| crystal | space group | method | volume per atom [Å3/atom] |
|---|---|---|---|
| strontium indium arsenide (SrInAs) | No. 62 | r²SCAN+rVV10 | 28.9 |